Simulation summary

harmonic transition-state theory on rev-vdW-DF2 gives the reaction Mo(CH2CHCH2)Cp(CO)2* → Mo(CH2CHCH2)Cp(CO)* + CO* on Mo(110) precovered with 4.6 NH per nm² (in-plane cell area 1.75 nm²) (remark: this method missed its lab check on clean surfaces' barriers; the barrier may be too high, as the path starts above the reactants' lowest state; may be too fast, as any rise to the separated fragments isn't counted) a log10 of the forward rate constant in s⁻¹ at 200 °C of 5.7, a log10 of the forward rate constant in s⁻¹ at 300 °C of 6.9, a log10 of the forward rate constant in s⁻¹ at 400 °C of 7.8 and a log10 of the reactive uptake coefficient at 300 °C, excluding site blocking by the layer of 0.0.